{"formula": "bare Si(100), with buckled dimers (p(2×2))", "case": "surface Si atom (bonded to 3 Si, and to O of the adsorbate; 0.2 Å below the adsorbate-free surface's top heavy atom) beside reacted SiMe3(OMe) (split into C3H9OSi (on Si) and CH3 (on Si)), coverage 0.85 per nm²", "xc": "r2SCAN ΔSCF on r2SCAN+rVV10 geometries", "remark": "its lab check passed, but had no case like this; other products may be lower", "core-level Si 2p3/2 binding energy (from the vacuum level of the adsorbate-free surface, calibrated to one measured line) [eV]": 105.24, "core-level Si 2p3/2 binding-energy shift (relative to the substrate's own line) [eV]": 0.99, "initial-state part of the Si 2p3/2 shift (relative to the substrate's own line) [eV]": 0.64, "final-state (screening) part of the Si 2p3/2 shift (relative to the substrate's own line) [eV]": 0.35}
{"formula": "α-cristobalite-type SiO2(101) with a surface fluorine concentration of 4.9 × 10¹⁸ atoms m⁻²", "case": "surface Si atom (bonded to F and 3 O, and to N of the adsorbate; 1.2 Å below the adsorbate-free surface's top heavy atom) beside intact adsorbed HNMe2, coverage = 0.61/nm2", "xc": "PBEsol ΔSCF on r2SCAN+rVV10 geometries", "remark": "its lab check passed, but had no case like this", "core-level Si 2p3/2 binding energy (from the vacuum level of the adsorbate-free surface, calibrated to one measured line) [eV]": 109.38, "core-level Si 2p3/2 binding-energy shift (relative to the substrate's own line) [eV]": -0.13}